Simulation summary

Q: What does r²SCAN give for an O atom (neighbours Ga at 1.91 Å (which has 4 O), In at 2.18 Å (5 O), In at 2.29 Å (6 O), In at 2.36 Å (6 O); 3.76 Å from the defect) at an O vacancy (charge +2; the missing O was bonded to 2 In and 2 Ga; nearest metals In at 2.2 Å, Ga at 2.4 Å, In at 2.5 Å, Ga at 2.6 Å and Ga at 3.4 Å) in amorphous In-Ga-O with In:Ga = 3:1 (remark: such values missed their lab check; a learned potential made the glass; includes a lasting rearrangement of the glass)?
A: The electric quadrupole coupling constant C_Q of the O-17 nucleus is 2.63 MHz and the asymmetry parameter η of the electric field gradient tensor is 0.68.

Q: What does CCSD(T) with measured sublimation enthalpies and rev-vdW-DF2's formation energy of the solid give for the reaction MoO2Cl2(g) + 5/3 Si3H8(g) → MoSi2(s) + SiCl2(g) + 2 SiO(g) + 20/3 H2(g)?
A: The reaction enthalpy at 298 K is -0.61 eV.